Calculations on Au2 Ru3 Sc6 (Immm) with PBEsol+DMFT yield a largest screened d-shell local moment in the paramagnetic phase of 0.048 Bohr magnetons, a maximum short-time (τ = 0) d-shell moment of 1.427 Bohr magnetons and a QP mass enhancement of 1.027.
Calculations on trirutile Ta₂VO₆ (ε_biax = +2% in the (001) plane) with PBEsol+DMFT (remark: not the ground state) yield a largest screened d-shell local moment in the paramagnetic phase of 2.891 Bohr magnetons and a maximum short-time (τ = 0) d-shell moment of 2.991 Bohr magnetons.
With PBEsol+DMFT, we obtain for Ir1 Mo1 O6 Ru1 (P3̄m1) (ordered P3̄m1 structure with 0% unlike-atom pairs) a largest screened d-shell local moment in the paramagnetic phase of 1.845 Bohr magnetons and a maximum short-time (τ = 0) d-shell moment of 2.179 Bohr magnetons.
Calculations on Cl2 Cr2 O1 Te1 (Pmmn) (pressurized to 1 GPa) with PBEsol+DMFT yield a largest screened d-shell local moment in the paramagnetic phase of 4.019 Bohr magnetons and a maximum short-time (τ = 0) d-shell moment of 4.119 Bohr magnetons.
With PBEsol+DMFT, we obtain for B1 Mn1 O3 (R3̄c) (lattice parameters set to YbBO₃ values) a largest screened d-shell local moment in the paramagnetic phase of 4.051 Bohr magnetons and a maximum short-time (τ = 0) d-shell moment of 4.118 Bohr magnetons.
Calculations on Co3 Ni4 Pd1 (C2/m) with PBEsol+DMFT yield a largest screened d-shell local moment in the paramagnetic phase of 1.297 Bohr magnetons, a maximum short-time (τ = 0) d-shell moment of 1.763 Bohr magnetons and a QP mass enhancement of 2.769.
With PBEsol+DMFT, we obtain for Cu1 Se6 Y3 (P1̄) (+1% uniaxial strain parallel to [001]) a largest screened d-shell local moment in the paramagnetic phase of 0.022 Bohr magnetons, a maximum short-time (τ = 0) d-shell moment of 0.502 Bohr magnetons and a QP mass enhancement of 1.005.
With PBEsol+DMFT, we obtain for Ca2 Co2 N3 (C2/m) (pressurized to 5 GPa) a largest screened d-shell local moment in the paramagnetic phase of 0.435 Bohr magnetons, a maximum short-time (τ = 0) d-shell moment of 1.645 Bohr magnetons and a QP mass enhancement of 1.540.
Calculations on S4 Te2 V1 Zr2 (Cm) with PBEsol+DMFT yield a largest screened d-shell local moment in the paramagnetic phase of 1.318 Bohr magnetons, a maximum short-time (τ = 0) d-shell moment of 2.104 Bohr magnetons and a QP mass enhancement of 2.092.
With PBEsol+DMFT, we obtain for Y2Hf2Rh3 (R-3m) a largest screened d-shell local moment in the paramagnetic phase of 0.000 Bohr magnetons, a maximum short-time (τ = 0) d-shell moment of 1.227 Bohr magnetons and a QP mass enhancement of 1.020.
Calculations on Co1 Mo1 Ta1 (P3m1) with PBEsol+DMFT yield a largest screened d-shell local moment in the paramagnetic phase of 0.497 Bohr magnetons, a maximum short-time (τ = 0) d-shell moment of 1.778 Bohr magnetons and a QP mass enhancement of 1.526.
With PBEsol+DMFT, we obtain for Cr3PtAu4 (P2/m) (+1.2% uniaxial strain along [100]) a largest screened d-shell local moment in the paramagnetic phase of 4.334 Bohr magnetons and a maximum short-time (τ = 0) d-shell moment of 4.419 Bohr magnetons.
With PBEsol+DMFT, we obtain for Co1 Fe2 Se4 (C2/m) a largest screened d-shell local moment in the paramagnetic phase of 0.826 Bohr magnetons, a maximum short-time (τ = 0) d-shell moment of 1.886 Bohr magnetons and a QP mass enhancement of 1.855.
Calculations on VAg2 (Immm) with PBEsol+DMFT (remark: not the ground state) yield a largest screened d-shell local moment in the paramagnetic phase of 2.662 Bohr magnetons and a maximum short-time (τ = 0) d-shell moment of 3.078 Bohr magnetons.
Calculations on ZrCr6Ge6 (P6/mmm) with PBEsol+DMFT yield a largest screened d-shell local moment in the paramagnetic phase of 0.413 Bohr magnetons, a maximum short-time (τ = 0) d-shell moment of 1.982 Bohr magnetons and a QP mass enhancement of 1.405.
With PBEsol+DMFT, we obtain for Fe3Ni2 (P4/mmm) (+1.6% uniaxial strain along [100]) a largest screened d-shell local moment in the paramagnetic phase of 2.262 Bohr magnetons and a maximum short-time (τ = 0) d-shell moment of 2.603 Bohr magnetons.